Calculated properties

DFT-PBEsol run on β-Si3N4(0001) functionalized with NH2 at 6.0/nm² and NH at 6.0/nm², band of the Mo-C stretch of C bonded to Mo and O (the lower in wavenumber of 2 such; one mode per cell) at the reacting site after the step Mo(CO)6 → Mo(CO)5* + CO, 1.5 nm² cell (remark: the product may have lower forms) finished: mean length of the stretching bonds = 2.003 Å
DFT-PBEsol run on hydroxylated monoclinic HfO2(-111) with terminal and bridging OH densities of 2.3 and 2.3 nm⁻² respectively, band of the C-O stretch of CO bonded to Mo (the higher in wavenumber of 2 such; one mode per cell) at the reacting site after the step Mo(CO)6 → Mo(CO)5* + CO, 1.3 nm² cell (remark: the product may have lower forms) finished: mean length of the stretching bonds = 1.153 Å
rev-vdW-DF2 run on a-Si2N2O surface model with a mixed termination of NH2 at 1.7/nm², OH at 3.4/nm² and NH at 3.4/nm², band of the Si-O stretch of OH bonded to Si (mixed with the motion of the slab's own bonds; the higher in wavenumber of 2 such; 3 modes per cell), 1.2 nm² cell (remark: one small patch, and a learned potential made the glass) finished: mean length of the stretching bonds = 1.639 Å
r2SCAN+rVV10 run on amorphous SiO2 with 2.1 OSiMe3/nm² and 2.1 OH/nm², band of the antisymmetric Si-O stretch of O bonded to two Si (the highest in wavenumber of 3 such; one mode per cell), 1.5 nm² cell (remark: one small patch, and a learned potential made the glass) finished: mean length of the stretching bonds = 1.615 Å, Cartesian force constant between the bond's two atoms (along the bond) = 27.3 eV/Å²
r2SCAN+rVV10 run on Si(100)-(2×1), with one H on each dimer atom, band of the antisymmetric C-H stretch of CH3 bonded to Al (4 modes per cell) at the reacting site after the step Si-H* + AlMe3 → Si-AlMe2* + CH4, 1.2 nm² cell (remark: the product may have lower forms) finished: mean length of the stretching bonds = 1.096 Å, Cartesian force constant between the bond's two atoms (along the bond) = 29.8 eV/Å²
r2SCAN+rVV10 run on hydroxyl-terminated α-Al2O3(0001) (15.3 μ-OH/nm²), band of the antisymmetric Mo-F stretch of F bonded to Mo (4 modes per cell) at the reacting site before the step O-MoF5* + H2O → O-MoF4(OH)* + HF (earlier: MoF6 binds at O-H and loses F as HF), 1.4 nm² cell finished: mean length of the stretching bonds = 1.882 Å, Cartesian force constant between the bond's two atoms (along the bond) = 18.7 eV/Å²
r2SCAN+rVV10 run on AlN(10-10) slab with a single H adsorbed on every top-layer N and a single NH2 on every top-layer Al, band of the symmetric Si-C stretch of CH3 bonded to Si (mixed with the wag of NH2 bonded to Al; one mode per cell) at the reacting site after the step N-H* + SiMe3(NMe2) → N-SiMe3* + HNMe2, 0.9 nm² cell (remark: the product may have lower forms) finished: mean length of the stretching bonds = 1.879 Å, Cartesian force constant between the bond's two atoms (along the bond) = 14.0 eV/Å²
rev-vdW-DF2 run on Ge(100)-(2×1) surface made up of H–Ge–Ge–OH dimers with all OH groups on one side of the row, band of the Ge-O stretch of O bonded to Ge and Si (mixed with the Si-O stretch of O bonded to Ge and Si; one mode per cell) at the reacting site after the step O-H* + SiMe3(NMe2) → O-SiMe3* + HNMe2, 1.3 nm² cell (remark: the product may have lower forms) finished: mean length of the stretching bonds = 1.816 Å